Calculated properties

| Compound | Symmetry | Case | Theory | Remark | Result |
|---|---|---|---|---|---|
| α-Al2O3 | - | lanthanum atom occupying an aluminum lattice site neighboring a fluorine atom occupying an oxygen lattice site, charge 0, spin 1/2, about C1 symmetry, nucleus: O with 4 Al at 1.86 to 1.98 Å, 1.9 Å from the atom with the most spin | PBEsol on HSE06 geometries | this charge is never the stable one | isotropic ¹⁷O hyperfine coupling a -63.9 MHz; axial ¹⁷O hyperfine coupling b (A∥ = a + 2b) -3.93 MHz; quadrupole coupling eQVzz/h of ¹⁷O 2.14 MHz; net spin on the atom (in its Voronoi cell) 0.036 electrons |
| HfZrO4 | Pc | Ag on Hf's site, polar orthorhombic phase, Hf and Zr in alternate (001) planes, charge +1, spin 1, about C1 symmetry, nucleus: O with 2 Hf at 2.09 to 2.13 Å, 1 O at 2.19 Å and 1 Zr at 2.20 Å, 6.3 Å from the atom with the most spin | HSE06 | a lower, rearranged state exists | isotropic ¹⁷O hyperfine coupling a -27.8 MHz; axial ¹⁷O hyperfine coupling b (A∥ = a + 2b) -29.1 MHz; quadrupole coupling eQVzz/h of ¹⁷O -4.93 MHz; field-gradient asymmetry η 0.13; net spin on the atom (in its Voronoi cell) 0.355 electrons; net s spin on the atom (in its PAW sphere) 0.009 electrons |